Calculated properties

compound & case & method & remark & energy change of the surface reaction, each species adsorbed on its own [eV] \\
\hline
reaction Ru(dmbd)(CO)* → Ru(dmbd)* + CO* on Ru(10-15) & dmbd: 2,3-dimethylbutadiene & RPBE//rev-vdW-DF2 & this method puts whole depositions too far uphill & 0.06 \\
scission of surface-bound MoO$_2$(C$_2$H$_5$)Br into surface-bound MoO$_2$Br and C$_2$H$_5$ on Mo(110) & - & r2SCAN+rVV10//rev-vdW-DF2 & this method puts whole depositions too far uphill & -0.24 \\